ωB97M-V/SMD//B3LYP-D4 predicts that Ga-P bond breaking by HBr(aq) in GaP modeled as a Ga(OH)2(H2O)-PH2 cluster (microsolvated by 3 additional H2O, c(preassociated etchant) = 1 mol/L, entering ligand first adds to the metal center) (remark: this method missed its lab check; the metal has fewer neighbors than in many solids, so may react far more easily than its film; the metal may hold too few waters; ωB97M-V's barriers on metals are below measured ones) has a maximum Gibbs energy rise from the reactants or any minimum to a later transition state at 25 °C of 73.4 kJ mol⁻¹ and a log10 of the per-bond transition state theory rate in s⁻¹ at 25 °C with 1 M preformed etchant complex of -0.1.
LC-ωPBE-D3(BJ)/SMD//B3LYP-D4 gives hydrolytic cleavage of the gallium–arsenic bond of the GaAs model compound Ga(OH)2(H2O)-AsH2 by H2O in an aqueous medium (hydrolysis pathway, in pure water, 6 extra water molecules treated explicitly) (remark: this method missed its lab check; the metal has fewer neighbors than in many solids, so may react far more easily than its film; the metal may hold too few waters; ωB97M-V's barriers on metals are below measured ones) a maximum Gibbs energy rise from the reactants or any minimum to a later transition state at 25 °C of 60.4 kJ mol⁻¹ and a log10 of the per-bond transition state theory rate in s⁻¹ at 25 °C in pure H2O of 2.2.
ωB97M-V/C-PCM//B3LYP-D4 gives the H3PO4 pathway for Si–N cleavage of the SiO_xN_y model cluster Si(OSiH3)2(NH2)-NHSiH3 in water (1 M etchant, 3 more waters treated explicitly, associative channel) (remark: this method missed its lab check; probably overstates the barrier, as another protonated group would leave first; ωB97M-V's Si-N barriers are far below those from measured etch rates) a maximum Gibbs energy rise from the reactants or any minimum to a later transition state at 25 °C of 35.8 kJ mol⁻¹ and a log10 of the reaction rate per bond in 1/s from the Eyring equation at 25 °C with 1 M etchant of 6.5.
PBE0-D3(BJ)/SMD//B3LYP-D4 predicts that the aqueous cleavage of the Si-O bond of SiH(OSiH3)2-OSiH3 (a cluster model of hydrogen silsesquioxane) by water (helped by H3PO4) (3 further explicit waters, etchant at 1 mol/L, associative path) (remark: this method missed its lab check) has a maximum Gibbs energy rise from the reactants or any minimum to a later transition state at 25 °C of 74.4 kJ mol⁻¹ and a log10 of the reaction rate per bond in 1/s from the Eyring equation at 25 °C with 1 M etchant of -0.2.
PBE0-D3(BJ)/SMD//B3LYP-D4 predicts that the H3PO4-promoted aqueous-phase hydrolysis of the Si-N linkage in the Si(NH2)3-N(CH3)SiH3 cluster representing SiCN (1 M etchant, 3 more waters treated explicitly, associative channel) (remark: this method missed its lab check; probably overstates the barrier, as another protonated group would leave first; rough, as its top isn't a saddle; B3LYP-D4 and ωB97M-V disagree, so the saddle may be misplaced; ωB97M-V's Si-N barriers are far below those from measured etch rates) has a maximum Gibbs energy rise from the reactants or any minimum to a later transition state at 25 °C of 72.1 kJ mol⁻¹ and a log10 of the reaction rate per bond in 1/s from the Eyring equation at 25 °C with 1 M etchant of 0.2.
LC-ωPBE-D3(BJ)/SMD//B3LYP-D4 predicts that the aqueous cleavage of the Si-Si bond of SiF-Si at a corner of a ten-atom cage cut from silicon and capped with H, as on a (111) face (a cluster model of silicon) by OH⁻ (3 further explicit waters, etchant at 1 mol/L, associative path) (remark: this method missed its lab check) has a maximum Gibbs energy rise from the reactants or any minimum to a later transition state at 25 °C of 54.7 kJ mol⁻¹ and a log10 of the reaction rate per bond in 1/s from the Eyring equation at 25 °C with 1 M etchant of 3.2.
ωB97M-V/SMD//B3LYP-D4 predicts that the attack of aqueous F⁻ that breaks the Si–Si bond of the SiGe cluster model SiH(GeH3)(SiH3)-SiH3 (3 extra explicit H2O, [etchant] = 1 M, associative alternative to the lowest pathway found) (remark: this method missed its lab check) has a maximum Gibbs energy rise from the reactants or any minimum to a later transition state at 25 °C of 127.0 kJ mol⁻¹.
ωB97M-V/C-PCM//B3LYP-D4 gives peracetic acid oxidation of the Ge-H bond of GeH3-H in water (3 additional explicit water molecules, 1 M etchant, single-step oxidation) (remark: this method missed its lab check; B3LYP-D4 and ωB97M-V disagree, so the saddle may be misplaced; probably too high, as this functional overestimates saddles with a long O-O bond; ωB97M-V's barriers for Ge and SiGe are far above those from measured etch rates) a maximum Gibbs energy rise from the reactants or any minimum to a later transition state at 25 °C of 146.8 kJ mol⁻¹ and a log10 of the reaction rate per bond in 1/s from the Eyring equation at 25 °C with 1 M etchant of -12.9.
PBE0-D3(BJ)/SMD//B3LYP-D4 gives Al-Sb bond breaking by HCl(aq) in AlSb modeled as an Al(OH)2(H2O)-SbH2 cluster (3 extra waters included explicitly, relative to the preassociated etchant at 1 M, direct path without adduct, other than the lowest found) (remark: this method missed its lab check; the metal has fewer neighbors than in many solids, so may react far more easily than its film; the metal may hold too few waters; ωB97M-V's barriers on metals are below measured ones) a maximum Gibbs energy rise from the reactants or any minimum to a later transition state at 25 °C of 50.6 kJ mol⁻¹.
ωB97M-V/C-PCM//B3LYP-D4 predicts that H3PO4-promoted Si–N hydrolysis of the silicon nitride model cluster Si(NHSiH3)2(OH)-NHSiH3 in water (1 M etchant, 3 more waters treated explicitly, associative channel) (remark: this method missed its lab check; ωB97M-V's Si-N barriers are far below those from measured etch rates) has a maximum Gibbs energy rise from the reactants or any minimum to a later transition state at 25 °C of 65.9 kJ mol⁻¹ and a log10 of the reaction rate per bond in 1/s from the Eyring equation at 25 °C with 1 M etchant of 1.3.
PBE0-D3(BJ)/SMD//B3LYP-D4 gives ethylenediamine-assisted hydrolysis of the Si–N bond in the silicon nitride cluster model Si(NH2)2(OH)-NHSiH3 in aqueous solution (1 M etchant, 3 more waters treated explicitly, associative channel) (remark: this method missed its lab check; ωB97M-V's Si-N barriers are far below those from measured etch rates) a maximum Gibbs energy rise from the reactants or any minimum to a later transition state at 25 °C of 54.7 kJ mol⁻¹ and a log10 of the reaction rate per bond in 1/s from the Eyring equation at 25 °C with 1 M etchant of 3.2.
ωB97M-V/SMD//B3LYP-D4 predicts that Si–H bond cleavage by aqueous NH3 in Si(OSiH3)3-H (a cluster model of the native oxide on Si) (1 M etchant, 3 more waters treated explicitly, associative channel) (remark: this method missed its lab check) has a maximum Gibbs energy rise from the reactants or any minimum to a later transition state at 25 °C of 133.0 kJ mol⁻¹, a log10 of the reaction rate per bond in 1/s from the Eyring equation at 25 °C with 1 M etchant of -10.5 and a log_10 of the second-order transition-state theory rate constant per bond in M⁻¹ s⁻¹ (25 °C, dilute limit) of -10.5.
ωB97M-V/SMD//B3LYP-D4 predicts that the NH3-promoted aqueous-phase hydrolysis of the Si-O linkage in the Si(OSiH3)F2-OSiH3 cluster representing SiO2 (3 extra explicit H2O, [etchant] = 1 M, associative alternative to the lowest pathway found) (remark: this method missed its lab check) has a maximum Gibbs energy rise from the reactants or any minimum to a later transition state at 25 °C of 64.0 kJ mol⁻¹.
LC-ωPBE-D3(BJ)/SMD//B3LYP-D4 predicts that the cleavage of the Ge–O bond by H2O2 (O–O bond retained) in water for the GeH2(SiH3)-OH cluster model of SiGe (1 M etchant, 3 more waters treated explicitly, associative channel) (remark: this method missed its lab check) has a maximum Gibbs energy rise from the reactants or any minimum to a later transition state at 25 °C of 93.1 kJ mol⁻¹ and a log10 of the reaction rate per bond in 1/s from the Eyring equation at 25 °C with 1 M etchant of -3.5.
LC-ωPBE-D3(BJ)/SMD//B3LYP-D4 gives water-induced Si–C bond rupture in a low-κ organosilicate modeled as a Si(OH)2F-CH3 cluster in aqueous solution (pure water, 3 explicit water molecules added, direct reaction, no adduct formed) (remark: this method missed its lab check) a maximum Gibbs energy rise from the reactants or any minimum to a later transition state at 25 °C of 184.3 kJ mol⁻¹ and a log10 of the per-bond transition state theory rate in s⁻¹ at 25 °C in pure H2O of -19.5.
LC-ωPBE-D3(BJ)/SMD//B3LYP-D4 predicts that Zn–O scission by HF2⁻(aq) in a cluster model of In, Ga, Zn or Sn oxide such as IGZO or ITO (Zn(OH)(H2O)2–OZn(OH)(H2O)2) (3 additional explicit H₂O, etchant at 1 mol L⁻¹, path starting with binding of the new group at the metal center) (remark: this method missed its lab check; the metal has fewer neighbors than in many solids, so may react far more easily than its film; the metal may hold too few waters; ωB97M-V's barriers on metals are below measured ones; forms with a further bridge, which can be much lower, were left out) has an activation free energy at 25 °C (largest rise from the reactants or any earlier minimum, on or off the pathway) of 46.8 kJ mol⁻¹ and a log10 of the reaction rate per bond in 1/s from the Eyring equation at 25 °C with 1 M etchant of 4.6.
PBE0-D3(BJ)/SMD//B3LYP-D4 predicts that the cleavage of the Si–H bond in the Si(GeH3)(OH)2–H cluster model of SiGe by OH⁻ in aqueous solution (1 M etchant, 3 more waters treated explicitly, associative channel) (remark: this method missed its lab check) has a maximum Gibbs energy rise from the reactants or any minimum to a later transition state at 25 °C of 53.6 kJ mol⁻¹ and a log10 of the reaction rate per bond in 1/s from the Eyring equation at 25 °C with 1 M etchant of 3.4.
LC-ωPBE-D3(BJ)/SMD//B3LYP-D4 gives the cleavage of the Si–H bond in the SiH2(GeH3)–H cluster model of SiGe by OH⁻ in aqueous solution (1 M etchant, 3 more waters treated explicitly, associative channel) (remark: this method missed its lab check) a maximum Gibbs energy rise from the reactants or any minimum to a later transition state at 25 °C of 75.1 kJ mol⁻¹ and a log10 of the reaction rate per bond in 1/s from the Eyring equation at 25 °C with 1 M etchant of -0.4.
LC-ωPBE-D3(BJ)/SMD//B3LYP-D4 gives the cleavage of the Si–N bond of the silicon nitride cluster model Si(OH)3-NHSi(OH)3 by H3PO4 in aqueous solution (1 M etchant, 3 more waters treated explicitly, associative channel) (remark: this method missed its lab check; ωB97M-V's Si-N barriers are far below those from measured etch rates) a maximum Gibbs energy rise from the reactants or any minimum to a later transition state at 25 °C of 37.1 kJ mol⁻¹ and a log10 of the reaction rate per bond in 1/s from the Eyring equation at 25 °C with 1 M etchant of 6.3.
ωB97M-V/C-PCM//B3LYP-D4 gives H3PO4-promoted Si–N hydrolysis of the silicon nitride model cluster Si(NH2)2(OH)-N(SiH3)2 in water (1 M etchant, 3 more waters treated explicitly, associative channel) (remark: this method missed its lab check; probably overstates the barrier, as another protonated group would leave first; ωB97M-V's Si-N barriers are far below those from measured etch rates) a maximum Gibbs energy rise from the reactants or any minimum to a later transition state at 25 °C of 64.9 kJ mol⁻¹ and a log10 of the reaction rate per bond in 1/s from the Eyring equation at 25 °C with 1 M etchant of 1.4.
LC-ωPBE-D3(BJ)/SMD//B3LYP-D4 gives the aqueous-phase reaction of H2O with SiH2(OH)-SiH2SiH3 (Si cluster model) that breaks the Si-Si bond (alternative associative route rather than the lowest found, in neat water with 3 additional explicit waters) (remark: this method missed its lab check) a maximum Gibbs energy rise from the reactants or any minimum to a later transition state at 25 °C of 111.1 kJ mol⁻¹.
ωB97M-V/SMD//B3LYP-D4 gives the reaction of GeH3-OH with HF in water that breaks the Ge-O bond (1 M etchant, 3 more waters treated explicitly, associative channel) (remark: this method missed its lab check) a maximum Gibbs energy rise from the reactants or any minimum to a later transition state at 25 °C of 65.6 kJ mol⁻¹, a log10 of the reaction rate per bond in 1/s from the Eyring equation at 25 °C with 1 M etchant of 1.3 and a log_10 of the second-order transition-state theory rate constant per bond in M⁻¹ s⁻¹ (25 °C, dilute limit) of 1.3.
ωB97M-V/SMD//B3LYP-D4 predicts that the aqueous oxidation of the Si-H bond of SiF3-H by HO2⁻ (3 further explicit waters, etchant at 1 mol/L, multistep oxidation) (remark: this method missed its lab check; probably too high, as this functional overestimates saddles with a long O-O bond) has an activation free energy at 25 °C (largest rise from the reactants or any earlier minimum, on or off the pathway) of 86.6 kJ mol⁻¹ and a log10 of the reaction rate per bond in 1/s from the Eyring equation at 25 °C with 1 M etchant of -2.4.
ωB97M-V/SMD//B3LYP-D4 gives the reaction of SiH(SiH3)2-SiH3 with H2O2/HF in water (Si-Si bond oxidation, silicon cluster model) (multi-step oxidation pathway, 3 extra explicit waters, 1 mol L⁻¹ pre-associated etchant) (remark: this method missed its lab check) a maximum Gibbs energy rise from the reactants or any minimum to a later transition state at 25 °C of 124.2 kJ mol⁻¹ and a log10 of the per-bond transition state theory rate in s⁻¹ at 25 °C with 1 M preformed etchant complex of -9.0.
r2SCAN-D4/SMD//B3LYP-D4 predicts that the aqueous cleavage of the B-O bond of [B(OH)F2-OSiH3]⁻ (a cluster model of borosilicate glass) by HF with H3O⁺ (3 further explicit waters, etchant at 1 mol/L, its parts already together, dissociative path) (remark: this method missed its lab check) has a maximum Gibbs energy rise from the reactants or any minimum to a later transition state at 25 °C of 47.6 kJ mol⁻¹ and a log10 of the per-bond transition state theory rate in s⁻¹ at 25 °C with 1 M preformed etchant complex of 4.5.
LC-ωPBE-D3(BJ)/SMD//B3LYP-D4 gives the aqueous cleavage of the Si-C bond of Si(OH)F2-CH3 (a cluster model of a low-k organosilicate) by water (3 further explicit waters, in pure water, associative path) (remark: this method missed its lab check) a maximum Gibbs energy rise from the reactants or any minimum to a later transition state at 25 °C of 162.3 kJ mol⁻¹ and a log10 of the per-bond transition state theory rate in s⁻¹ at 25 °C in pure H2O of -15.6.
DLPNO-CCSD(T)/CBS//B3LYP-D4 plus ωB97M-V/SMD solvation gives hydrolytic cleavage of the boron–nitrogen bond of the SiBN model compound B(OH)2-NHSiH3 by H2O in an aqueous medium (alternative associative route rather than the lowest found, in neat water with 3 additional explicit waters) (remark: this method missed its lab check) a maximum Gibbs energy rise from the reactants or any minimum to a later transition state at 25 °C of 97.4 kJ mol⁻¹.
ωB97M-V/SMD//B3LYP-D4 predicts that Si–Ge bond cleavage in SiH3-GeH3 (a cluster model of SiGe) by F⁻ in aqueous solution (1 M etchant, 3 more waters treated explicitly, associative channel) (remark: this method missed its lab check; ωB97M-V's barriers for Ge and SiGe are far above those from measured etch rates) has a maximum Gibbs energy rise from the reactants or any minimum to a later transition state at 25 °C of 71.6 kJ mol⁻¹, a log10 of the reaction rate per bond in 1/s from the Eyring equation at 25 °C with 1 M etchant of 0.3 and a log_10 of the second-order transition-state theory rate constant per bond in M⁻¹ s⁻¹ (25 °C, dilute limit) of 0.3.
LC-ωPBE-D3(BJ)/SMD//B3LYP-D4 gives the aqueous cleavage of the Si-Ge bond of Si(SiH3)2(OH)-GeH3 (a cluster model of SiGe) by F⁻ (3 further explicit waters, etchant at 1 mol/L, an alternative to the lowest path found, direct path with no adduct) (remark: this method missed its lab check; ωB97M-V's barriers for Ge and SiGe are far above those from measured etch rates) a maximum Gibbs energy rise from the reactants or any minimum to a later transition state at 25 °C of 75.2 kJ mol⁻¹.
ωB97M-V/C-PCM//B3LYP-D4 predicts that the aqueous cleavage of the Ti-O bond of TiF3-OTi(OH)3 (a cluster model of TiO2) by acid hydrolysis with H3O⁺ (3 further explicit waters, etchant at 1 mol/L, hydrolysis) (remark: this method missed its lab check; probably too high, as the hydronium must stay beside the bond; the metal has fewer neighbors than in many solids, so may react far more easily than its film; the metal may hold too few waters; ωB97M-V's barriers on metals are below measured ones; forms with a further bridge, which can be much lower, were left out) has a maximum Gibbs energy rise from the reactants or any minimum to a later transition state at 25 °C of 63.7 kJ mol⁻¹ and a log10 of the reaction rate per bond in 1/s from the Eyring equation at 25 °C with 1 M etchant of 1.6.
PBE0-D3(BJ)/SMD//B3LYP-D4 predicts that V–O bond cleavage in VO(OH)2-OVO(OH)2 (a cluster model of V2O5) by F⁻ in aqueous solution (3 additional explicit H₂O, etchant at 1 mol L⁻¹, path starting with binding of the new group at the metal center) (remark: this method missed its lab check; the metal has fewer neighbors than in many solids, so may react far more easily than its film; the metal may hold too few waters; ωB97M-V's barriers on metals are below measured ones; forms with a further bridge, which can be much lower, were left out) has a maximum Gibbs energy rise from the reactants or any minimum to a later transition state at 25 °C of 46.9 kJ mol⁻¹ and a log10 of the reaction rate per bond in 1/s from the Eyring equation at 25 °C with 1 M etchant of 4.6.
ωB97M-V/C-PCM//B3LYP-D4 predicts that the aqueous cleavage of the Si-As bond of Si(OH)3-AsH2 (a cluster model of arsenic-doped silicon) by OH⁻ (1 M etchant, 3 more waters treated explicitly, associative channel) (remark: this method missed its lab check) has a maximum Gibbs energy rise from the reactants or any minimum to a later transition state at 25 °C of 57.3 kJ mol⁻¹ and a log10 of the reaction rate per bond in 1/s from the Eyring equation at 25 °C with 1 M etchant of 2.8.